First-principles data

Calculations on the reaction O-H* + HfCp(OMe)3 → O-Hf(OMe)3* + CpH (HfCp(OMe)3 = (cyclopentadienyl)trimethoxohafnium) at a full inhibitor layer of (dimethylamino)trimethylsilane (bound by SiMe3(NMe2) + H* → SiC3H9* + C2H7N; 2.5 per nm²) on amorphous HfO2 with 6.7 OH per nm² (1.19 nm² cell) with rev-vdW-DF2//r2SCAN+rVV10 (remark: not checked against measurements; one patch of a glass that a learned potential made) yield a transition-state energy relative to the separated reactants of 1.55 eV, an activation energy Ea referenced to the adsorbed state of 2.28 eV, a ΔETS, inhibited minus uninhibited surface, each at its best site of 2.82 eV, a ΔE_rxn (separated reactants → adsorbed products) of 1.37 eV and a reaction energy from the separated reactants to the separated products of -0.42 eV.
Calculations on the reaction Hf(NMe2)4 → C8H23HfN4* + H* (by C-H scission; Hf(NMe2)4 = tetrakis(dimethylamido)hafnium) at a full inhibitor layer of butyltrihydroxysilane (bound by Si(nBu)(OH)3 → SiC4H11O3* + ½ H2; 5.4 per nm²), less one molecule per cell, on clean W(110) surface (1.48 nm² cell) with optB88-vdW//r2SCAN+rVV10 (remark: not checked against measurements; from a constrained structure, not a true saddle; the reference layer relaxed to a lower form) yield a transition-state energy relative to the separated reactants of 4.58 eV, an activation energy Ea referenced to the adsorbed state of 5.41 eV and a ΔETS, inhibited minus uninhibited surface, each at its best site of 7.51 eV.
With r2SCAN+rVV10, we obtain for the reaction [C4H9S]* + Al(iBu)3 → iBu* + [C4H9S]Al(iBu)2 (Al(iBu)3 = triisobutylaluminium) at a full inhibitor layer of butanethiol (bound by BuSH → C4H9S* + ½ H2; 5.7 per nm²) on clean Ru(0001) surface (1.57 nm² cell) (remark: not checked against measurements; a surface atom is drawn up, over an unknown barrier; an inhibitor lifts off the surface, over an unknown barrier; from a constrained structure, not a true saddle) a transition-state energy relative to the separated reactants of 4.68 eV and an activation energy Ea referenced to the adsorbed state of 5.38 eV.